Calculated properties

Q: What does r2SCAN+rVV10 shifted to the HSE06 gap give for KNaMg2Sb2 (space group No. 99)?
A: The long-wavelength refractive index is 2.80, the high-frequency dielectric constant is 7.87, the n(589 nm) is 3.32, the Δn(λ → ∞) is 0.068, the Δn(589 nm) is 0.010 and the direct absorption edge (α = 1 μm⁻¹) is 1.73 eV.

Task: estimate the r2SCAN shifted to the HSE06 gap result for KYRuH6 (space group No. 216).
Answer: long-wavelength refractive index 2.17, high-frequency dielectric constant 4.72, n(589 nm) 2.25, Abbe number 19, direct absorption edge (α = 1 μm⁻¹) 3.74 eV and calculated absorption threshold measured from the band-gap energy 0.08 eV